We ran r2SCAN meta-GGA on monoclinic (P21/c) HfO2 with Ti on 12.5% of the cation sites (clamped to the polar phase's (111) plane at +2% biaxial strain, in its own lowest orientation, one quasi-random Hf28Ti4O64 cell) (remark: not checked against measurements) and found that its mean static dielectric constant at fixed strain is 21.9, its ε_⊥ at constant strain (long axis ≈55°, twofold axis ≈55° to the film normal, normal within the obtuse monoclinic angle) is 23.5, its average high-frequency dielectric constant ε_∞ is 4.96, its minimum principal static dielectric constant (clamped, constant strain) is 16.6, its middle principal static relative permittivity at fixed strain is 24.1 and its largest eigenvalue of the static dielectric tensor at fixed strain is 25.0.

We ran GGA-PBEsol on monoclinic (P21/c) Hf0.5Zr0.5O2 where Y and Ga occupy 6.25% and 6.25% of the cation sites and compensating vacancies occupy 3.12% of the O sites (stress-free, Hf14Zr14Y2Ga2O62 SQS supercell, one configuration) and found that its mean static dielectric constant at fixed strain is 19.6, its minimum principal static dielectric constant (clamped, constant strain) is 16.6, its middle principal static relative permittivity at fixed strain is 21.0 and its largest eigenvalue of the static dielectric tensor at fixed strain is 21.2.

When Pca21-phase HfO2 doped with 12.5% Y and 6.25% Ti (cation-site basis) and containing 3.12% compensating O vacancies (O-site basis) (stress-free, Hf26Y4Ti2O62 SQS supercell, one configuration) is calculated with GGA-PBEsol (remark: the polar phase is strongly distorted), the mean static dielectric constant at fixed strain is 24.4, the long-axis (a) static dielectric constant, strain-clamped is 21.0, the static dielectric constant along b at fixed strain is 25.7 and the clamped static relative permittivity along the polar axis c is 26.7.

We ran DFT-LDA on Ti-doped monoclinic Hf0.5Zr0.5O2 (P21/c) with 18.8% of cation sites substituted (stress-free, Hf13Zr13Ti6O64 SQS supercell, one configuration) and found that its mean static dielectric constant at fixed strain is 21.1, its minimum principal static dielectric constant (clamped, constant strain) is 16.6, its middle principal static relative permittivity at fixed strain is 22.2 and its largest eigenvalue of the static dielectric tensor at fixed strain is 24.6.

We ran r2SCAN meta-GGA on the tetragonal (P42/nmc) phase of Hf0.5Zr0.5O2 doped with Gd on 6.25% of cation sites, with 1.56% of the O sites vacant for charge compensation (-1% biaxial strain relative to the polar phase's (001) plane, lowest-energy orientation for this phase, one Hf15Zr15Gd2O63 SQS cell) (remark: the same calculation in r2SCAN+rVV10 missed its lab check; the tetragonal cell is distorted, and is tetragonal only on average) and found that its mean static dielectric constant at fixed strain is 30.9, its static ε_33^S/ε_0 (axis 3 along both the film normal and the fourfold axis) is 21.8, its minimum principal static dielectric constant (clamped, constant strain) is 21.6, its middle principal static relative permittivity at fixed strain is 33.5 and its largest eigenvalue of the static dielectric tensor at fixed strain is 37.5.

We ran r2SCAN meta-GGA on tetragonal (P42/nmc) HfO2 with Ba on 9.38% of the cation sites and compensating vacancies on 4.69% of the O sites (stress-free, one quasi-random Hf29Ba3O61 cell) (remark: the same calculation in r2SCAN+rVV10 missed its lab check; the tetragonal cell is distorted, and is tetragonal only on average) and found that its mean static dielectric constant at fixed strain is 33.5, its minimum principal static dielectric constant (clamped, constant strain) is 25.3, its middle principal static relative permittivity at fixed strain is 31.6 and its largest eigenvalue of the static dielectric tensor at fixed strain is 43.8.

We ran HSE06 hybrid DFT on Sc,F-codoped polar orthorhombic ZrO2 (Pca2₁) with Sc on 12.5% of cation sites and F on 6.25% of anion sites (stress-free, Zr28Sc4O60F4 SQS supercell, one configuration) and found that its mean static dielectric constant at fixed strain is 23.1, its long-axis (a) static dielectric constant, strain-clamped is 20.0, its static dielectric constant along b at fixed strain is 24.0 and its clamped static relative permittivity along the polar axis c is 25.2.

We ran DFT-LDA on Hf-alloyed SrTiO3 perovskite with 1 Hf on the Ti sublattice per 4 formula units ((111) film at 0% biaxial strain, space group P1, pseudocubic axes a ≤ b ≤ c, single domain at 0 K and fixed strain) (remark: the same calculation in r2SCAN+rVV10 missed its lab check; a very soft mode makes the permittivity uncertain normal to the film; for one orientation of the dopants; the cell is polar, so this may be a frozen ferroelectric's response; omits the quantum motion that keeps real SrTiO3 non-polar) and found that its mean zero-frequency dielectric permittivity ε(0) is 169, its out-of-plane ε(0) is 169, its static κ along the a axis is 265, its static relative permittivity along the b axis is 181 and its zero-frequency relative permittivity for E ∥ c is 60.2.

We ran r2SCAN+rVV10 on Ba-doped polar orthorhombic Hf0.5Zr0.5O2 (Pca2₁) with Ba on 3.12% of cation sites and charge-compensating vacancies on 1.56% of O sites ((001) film, ε_xx = ε_yy = 0%, single SQS cell (Zr16Hf15BaO63)) (remark: not checked against measurements) and found that its mean static dielectric constant at fixed strain is 23.3, its clamped out-of-plane dielectric constant of the film (static) is 24.9, its average high-frequency dielectric constant ε_∞ is 4.88, its long-axis (a) static dielectric constant, strain-clamped is 20.6, its static dielectric constant along b at fixed strain is 24.4 and its clamped static relative permittivity along the polar axis c is 24.9.

When Er-doped polar orthorhombic HfO2 (Pca2₁) with Er on 6.25% of cation sites and charge-compensating vacancies on 1.56% of O sites ((111) film, ε_xx = ε_yy = -2%, single SQS cell (Hf30Er2O63)) is calculated with r2SCAN meta-GGA (remark: not checked against measurements), the mean static dielectric constant at fixed strain is 20.5, the clamped out-of-plane dielectric constant of the film (static) is 21.7, the average high-frequency dielectric constant ε_∞ is 4.66, the long-axis (a) static dielectric constant, strain-clamped is 18.2, the static dielectric constant along b at fixed strain is 21.7 and the clamped static relative permittivity along the polar axis c is 21.7.

We ran GGA-PBEsol on m-phase ZrO2 (P21/c) containing gallium at 6.25% and niobium at 6.25% of all cations (stress-free, Zr28Ga2Nb2O64 SQS supercell, one configuration) and found that its mean static dielectric constant at fixed strain is 21.6, its minimum principal static dielectric constant (clamped, constant strain) is 17.7, its middle principal static relative permittivity at fixed strain is 22.7 and its largest eigenvalue of the static dielectric tensor at fixed strain is 24.6.

When B-doped polar orthorhombic ZrO2 (Pca2₁) with B on 12.5% of cation sites and charge-compensating vacancies on 3.12% of O sites (stress-free, Zr28B4O62 SQS supercell, one configuration) is calculated with r2SCAN+rVV10 (remark: the polar phase is strongly distorted), the mean static dielectric constant at fixed strain is 23.6, the long-axis (a) static dielectric constant, strain-clamped is 19.5, the static dielectric constant along b at fixed strain is 23.3 and the clamped static relative permittivity along the polar axis c is 27.9.

When Ga-doped rutile TiO2 with 2 Ga replacing Ti and 1 O vacancy per 8 formula units ((101) layer lattice-matched by strain to MoO2, lowest in energy of the arrangements tried, space group P1, parent rutile cell axes, single domain under constant strain at 0 K) is calculated with GGA-PBEsol (remark: the same calculation in r2SCAN+rVV10 missed its lab check; for one orientation of the dopants; undoped rutile TiO2 comes out much too soft), the mean zero-frequency dielectric permittivity ε(0) is 70.4, the out-of-plane ε(0) is 49.4, the static κ along the a axis is 51.5, the static relative permittivity along the b axis is 105 and the zero-frequency relative permittivity for E ∥ c is 54.7.

When Cd-doped polar orthorhombic Hf0.5Zr0.5O2 (Pca2₁) with Cd on 3.12% of cation sites and charge-compensating vacancies on 1.56% of O sites (stress-free, Zr16Hf15CdO63 SQS supercell, one configuration) is calculated with r2SCAN meta-GGA, the mean static dielectric constant at fixed strain is 23.6, the long-axis (a) static dielectric constant, strain-clamped is 20.6, the static dielectric constant along b at fixed strain is 25.1 and the clamped static relative permittivity along the polar axis c is 25.1.

When orthorhombic Pca2_1 Hf0.5Zr0.5O2 doped with Sn on 6.25% of the cation sites, with uncompensated vacancies on 1.56% of the O sites (stress-free, Hf15Zr15Sn2O63 SQS supercell, one configuration) is calculated with DFT-LDA (remark: not checked against measurements), the mean static dielectric constant at fixed strain is 23.3, the average high-frequency dielectric constant ε_∞ is 5.44, the long-axis (a) static dielectric constant, strain-clamped is 20.5, the static dielectric constant along b at fixed strain is 24.8 and the clamped static relative permittivity along the polar axis c is 24.4.

We ran r2SCAN meta-GGA on Si-doped monoclinic ZrO2 (P21/c) with 6.25% of cation sites substituted (+2% biaxial strain relative to the polar phase's (111) plane, lowest-energy orientation for this phase, one Zr30Si2O64 SQS cell) (remark: not checked against measurements) and found that its mean static dielectric constant at fixed strain is 21.0, its ε_⊥ at constant strain (long axis ≈55°, twofold axis ≈55° to the film normal, normal within the obtuse monoclinic angle) is 21.5, its average high-frequency dielectric constant ε_∞ is 4.88, its minimum principal static dielectric constant (clamped, constant strain) is 17.3, its middle principal static relative permittivity at fixed strain is 22.4 and its largest eigenvalue of the static dielectric tensor at fixed strain is 23.4.

We ran DFT-LDA on polar orthorhombic (Pca21) HfO2 with Y on 12.5% of the cation sites and compensating vacancies on 3.12% of the O sites ((111) film at 0% biaxial strain, one quasi-random Hf28Y4O62 cell) (remark: not checked against measurements) and found that its mean static dielectric constant at fixed strain is 22.8, its clamped out-of-plane dielectric constant of the film (static) is 22.5, its average high-frequency dielectric constant ε_∞ is 4.99, its long-axis (a) static dielectric constant, strain-clamped is 19.7, its static dielectric constant along b at fixed strain is 23.2 and its clamped static relative permittivity along the polar axis c is 25.4.

We ran GGA-PBEsol on monoclinic (P21/c) Hf0.5Zr0.5O2 where Al and Y occupy 6.25% and 6.25% of the cation sites and compensating vacancies occupy 3.12% of the O sites (stress-free, Hf14Zr14Al2Y2O62 SQS supercell, one configuration) and found that its mean static dielectric constant at fixed strain is 18.8, its minimum principal static dielectric constant (clamped, constant strain) is 16.3, its middle principal static relative permittivity at fixed strain is 19.6 and its largest eigenvalue of the static dielectric tensor at fixed strain is 20.7.

We ran GGA-PBEsol on SrTiO3 in its perovskite form ((001) film clamped to the lattice of LaNiO3, space group I4cm, pseudocubic axes a ≤ b, single domain at 0 K and fixed strain) (remark: the same calculation in r2SCAN+rVV10 missed its lab check; the cell is polar, so this may be a frozen ferroelectric's response; omits the quantum motion that keeps real SrTiO3 non-polar) and found that its mean zero-frequency dielectric permittivity ε(0) is 80.2, its out-of-plane ε(0) is 44.0, its static κ along the a axis is 98.3, its static relative permittivity along the b axis is 98.3 and its zero-frequency relative permittivity for E ∥ c is 44.0.

We ran r2SCAN+rVV10 with PBEsol's Born charges and ε∞ on perovskite SrTiO3 with 1 Ga for Ti and 1 Nb for Ti in 8 formula units (lowest arrangement found, stress-free, space group P1, pseudocubic axes a ≤ b ≤ c, single domain at 0 K and fixed strain) (remark: this method missed its lab check; a very soft mode makes the permittivity uncertain along one axis; functionals disagree over twofold along one direction; the cell is polar, so this may be a frozen ferroelectric's response; omits the quantum motion that keeps real SrTiO3 non-polar) and found that its mean zero-frequency dielectric permittivity ε(0) is 421, its static κ along the a axis is 118, its static relative permittivity along the b axis is 120 and its zero-frequency relative permittivity for E ∥ c is 1020.

When Pca21-phase ZrO2 doped with 3.12% Y and 3.12% Ga (cation-site basis) and containing 1.56% compensating O vacancies (O-site basis) (stress-free, Zr30YGaO63 SQS supercell, one configuration) is calculated with HSE06 hybrid DFT, the mean static dielectric constant at fixed strain is 25.6, the long-axis (a) static dielectric constant, strain-clamped is 21.1, the static dielectric constant along b at fixed strain is 26.5 and the clamped static relative permittivity along the polar axis c is 29.2.

When a (001)-oriented rock-salt MgO/BeO superlattice (1 and 1 cation planes in turn, stress-free, space group P21, pseudocubic axes a ≤ b, single domain at 0 K and fixed strain) is calculated with GGA-PBEsol (remark: not checked against measurements; the rock-salt cell is probably only metastable; r2SCAN+rVV10 misses the rise in permittivity seen in real (Be,Mg)O films), the mean zero-frequency dielectric permittivity ε(0) is 7.95, the ε_⊥(ω = 0) normal to the layers is 7.64, the static κ along the a axis is 8.51, the static relative permittivity along the b axis is 7.68 and the zero-frequency relative permittivity for E ∥ c is 7.66.

When baddeleyite-type (P21/c) HfO2 with 6.25% of O sites left empty and no charge compensation of the vacancies (variable-cell relaxation to zero stress, Hf32O60 supercell) is calculated with HSE06 hybrid DFT (remark: not checked against measurements), the mean static dielectric constant at fixed strain is 17.2, the average high-frequency dielectric constant ε_∞ is 4.96, the minimum principal static dielectric constant (clamped, constant strain) is 14.1, the middle principal static relative permittivity at fixed strain is 17.7 and the largest eigenvalue of the static dielectric tensor at fixed strain is 19.8.

We ran DFT-LDA on Sc-doped monoclinic ZrO2 (P21/c) with Sc on 12.5% of cation sites and charge-compensating vacancies on 3.12% of O sites (stress-free, Zr28Sc4O62 SQS supercell, one configuration) and found that its mean static dielectric constant at fixed strain is 18.7, its minimum principal static dielectric constant (clamped, constant strain) is 16.0, its middle principal static relative permittivity at fixed strain is 19.5 and its largest eigenvalue of the static dielectric tensor at fixed strain is 20.6.